cubic Rh4GaLiO8 (space group F-43m, #216) by HSE06 -> theoretical least direct gap 2.68 eV, theoretical band gap with spin-orbit coupling 2.66 eV
monoclinic SnPO3F (space group P21/c, #14) by GW (G0W0 from r2SCAN) -> theoretical least direct gap 5.90 eV, quasiparticle weight at valence top 0.82, quasiparticle weight at conduction bottom 0.85, theoretical band gap with spin-orbit coupling 5.88 eV, theoretical least direct gap with spin-orbit coupling 5.88 eV
InAsSe (space group Pnma) by HSE06 -> theoretical least direct gap 1.27 eV, theoretical band gap with spin-orbit coupling 1.24 eV
monoclinic NpY2Rb3Te6 (space group C2/m, #12) by r2SCAN+rVV10 -> theoretical least direct gap 1.33 eV, theoretical band gap with spin-orbit coupling 0.83 eV
Ba6Te5S (space group C2/m) by r2SCAN+rVV10 -> theoretical least direct gap 2.22 eV, theoretical band gap with spin-orbit coupling 1.68 eV
monoclinic TaAm2CeO6 (space group P21/c, #14) by r2SCAN+U -> theoretical least direct gap 0.94 eV, theoretical band gap with spin-orbit coupling 0.42 eV
orthorhombic IrBaH5 (space group Pna21, #33) by r2SCAN -> theoretical least direct gap 2.92 eV, theoretical band gap with spin-orbit coupling 2.53 eV
trigonal PaNaKCl6 (space group P-31c, #163) by HSE06 -> theoretical least direct gap 3.48 eV
monoclinic Fe2K4Cs2O5 (space group C2/m, #12) by HSE06 -> theoretical least direct gap 3.18 eV
YPSe2S2 (space group P-1) by HSE06 -> theoretical least direct gap 2.46 eV, theoretical band gap with spin-orbit coupling 2.35 eV
trigonal MoW3Te2Se4S2 (space group P3m1, #156) by HSE06 -> theoretical least direct gap 0.32 eV, theoretical band gap with spin-orbit coupling 0.00 eV
triclinic NaTi2P4O14 (space group P1, #1) by r2SCAN+U -> theoretical least direct gap 0.89 eV
monoclinic BiMo2O10 (space group P21/m, #11) by HSE06 -> theoretical least direct gap 3.47 eV, theoretical band gap with spin-orbit coupling 3.19 eV
wurtzite GeSi (space group P63mc) by HSE06 -> theoretical least direct gap 1.10 eV, theoretical band gap with spin-orbit coupling 0.91 eV [lab value: Si0.5Ge0.5 (alloy, amorphous): optical gap 1.43 eV (film, hydrogenated a-Si,Ge:H, about 50 at.% Ge, magnetron sputtered, Tauc plot)]
orthorhombic Tl4FrCl5 (space group Immm, #71) by HSE06 -> theoretical least direct gap 3.63 eV, theoretical band gap with spin-orbit coupling 3.34 eV, theoretical least direct gap with spin-orbit coupling 3.40 eV
CaLaMo2O8 (space group I-4) by HSE06 -> theoretical least direct gap 1.40 eV
monoclinic Al2MgB28 (space group Cm, #8) by HSE06 -> theoretical least direct gap 1.53 eV, theoretical band gap with spin-orbit coupling 1.04 eV
orthorhombic SnCs2As2 (space group Ibam, #72) by HSE06 -> theoretical least direct gap 2.00 eV, theoretical band gap with spin-orbit coupling 1.68 eV, theoretical least direct gap with spin-orbit coupling 1.99 eV
monoclinic Cr2CeNa3Se6 (space group C2/m, #12) by HSE06 -> theoretical least direct gap 2.01 eV
monoclinic Mo4Bi2SrO16 (space group C2/c, #15) by HSE06 -> theoretical least direct gap 3.95 eV, theoretical band gap with spin-orbit coupling 3.67 eV, theoretical least direct gap with spin-orbit coupling 3.67 eV
monoclinic ThRb2S3 (space group C2/m, #12) by HSE06 -> theoretical least direct gap 3.97 eV, theoretical band gap with spin-orbit coupling 3.81 eV, theoretical least direct gap with spin-orbit coupling 3.93 eV
rhombohedral WTiZn2O6 (space group R3, #146) by HSE06 -> theoretical least direct gap 1.12 eV
orthorhombic CdH2SeBr2 (space group Cmc21, #36) by HSE06 -> theoretical least direct gap 4.02 eV, theoretical band gap with spin-orbit coupling 3.90 eV
C28H26N4O10S2 (space group P-1) by r2SCAN+rVV10 -> theoretical least direct gap 2.04 eV
orthorhombic Na2HPO3·5H2O (space group Pmn21, #31) by HSE06 -> theoretical least direct gap 7.23 eV, theoretical band gap with spin-orbit coupling 7.18 eV
rhombohedral RhGaO3 (space group R-3, #148) by HSE06 -> theoretical least direct gap 3.39 eV, theoretical band gap with spin-orbit coupling 3.34 eV
tetragonal FrCmTe4 (space group P4/nbm, #125) by HSE06 -> theoretical least direct gap 0.99 eV, theoretical band gap with spin-orbit coupling 0.74 eV
monoclinic Zn2MgSe3 (space group Cc, #9) by GW (G0W0 from r2SCAN) -> theoretical least direct gap 3.26 eV, quasiparticle weight at valence top 0.78, quasiparticle weight at conduction bottom 0.81, theoretical band gap with spin-orbit coupling 3.14 eV, theoretical least direct gap with spin-orbit coupling 3.14 eV
rhombohedral WMnLi2O6 (space group R3, #146) by HSE06 -> theoretical least direct gap 2.81 eV, theoretical band gap with spin-orbit coupling 2.69 eV
orthorhombic Nb3NaO8 (space group Pmmn, #59) by HSE06 -> theoretical least direct gap 4.31 eV, theoretical band gap with spin-orbit coupling 4.14 eV
RbKTe2 (space group P-62m) by HSE06 -> theoretical least direct gap 1.71 eV, theoretical band gap with spin-orbit coupling 0.92 eV, theoretical least direct gap with spin-orbit coupling 1.53 eV
6H-perovskite Ru2BiBa3O9 by HSE06 -> theoretical least direct gap 1.79 eV